Computed values

Within OFR2, the (010) surface plane of orthorhombic Sr2PdO4 in #55 (film 4.9 angstroms in thickness) (remark: doubtful: it includes the strain energy of another functional's geometry) is found to have a surface formation energy of 1.60 J/m^2.

Within PET-MAD-S 1.6 (machine-learned potential), the (110) surface of ScAu2Zn in Fm-3m (9.2 Å film) is found to have a surface formation energy of 1.17 J/m^2.

Within DFT-r2SCAN, the (110) surface plane of tetragonal V2MnRu3 in #123 (film 8.5 angstroms in thickness) (remark: not the ground state; doubtful) is found to have a surface formation energy of 2.66 J/m^2.

The (110) surface plane of cubic TiTaMoRh in #216 (film 6.6 angstroms in thickness) was studied in PET-OMAD-S (machine-learned potential), where its surface formation energy equals 2.58 J/m^2.

Within DFT-PBEsol, the (001) surface of GaAlCl4 in P21/c (9.4 Å film) is found to have a surface formation energy of 0.03 J/m^2.

Within rMS-RPBEl, the (100) surface of TaIr2Ga in I4/mmm (6.0 Å film) (remark: doubtful: the cell isn't fully relaxed) is found to have a surface formation energy of 2.75 J/m^2.

Within PET-OMAD-S (machine-learned potential), the (11-20) surface plane of rhombohedral LiSbO3 in #167 (film 5.2 angstroms in thickness) is found to have a surface formation energy of 1.27 J/m^2.

Within MACE-MPA-0 (machine-learned potential), the (100) surface plane of orthorhombic RbBaBr3 in #59 (film 7.3 angstroms in thickness) is found to have a surface formation energy of 0.21 J/m^2.

The (001) surface plane of monoclinic Cs2MoO2S2 in #15 (film 4.4 angstroms in thickness) was studied in optB86b-vdW+U (remark: doubtful: it includes the strain energy of another functional's geometry), where its surface formation energy equals 0.23 J/m^2.

Within MEAM (force field), the (111) surface plane of L12 CoPt3 (film 6.6 angstroms in thickness) is found to have a surface formation energy of 1.87 J/m^2.

The (11-20) surface plane of hexagonal Co3Ag in #187 (film 3.9 angstroms in thickness) was studied in EAM (force field), where its surface formation energy equals 1.74 J/m^2.

Within r2SCAN+SOC, the (010) surface of Nb2WMo3 in Cmmm (6.7 Å film) is found to have a surface formation energy of 3.11 J/m^2.